According to r2SCAN, an O atom (bonded to 1 Ga and 2 Zn; 2.78 Å from the defect) at an O vacancy holding two H (charge +2; as one H on metal and a hydroxyl; the missing O was bonded to 2 In, 1 Ga and 1 Zn; nearest metals Ga at 1.7 Å, Zn at 2.0 Å, In at 2.6 Å, In at 2.9 Å and Ga at 3.1 Å) in amorphous InGaZnO4 of low density (5.53 g/cm³) (remark: not checked against measurements; a learned potential made the glass; without the cell's charged background, about 0.2 eV higher per unit of positive charge; with the core hole its sign may differ) has a ΔE_B(O 1s, initial state) with respect to the pristine-film O average of -0.46 eV and a change in the atom's initial-state O 1s binding energy on introducing the defect of 0.10 eV.